compound  method  remark  rate per path of descending the step by exchange (25 °C) [s⁻¹]
single Ir adatom at a B-type step on Ir(111) with Ge in every other edge site  transition-state theory on r²SCAN+rVV10  this method missed its lab check on barriers; the adatom is metastable, as it's lower once it enters or rearranges the surface; the program warned about an electronic state; the added element's arrangement is assumed; the prefactor is assumed, and may be tenfold off  3.2e+10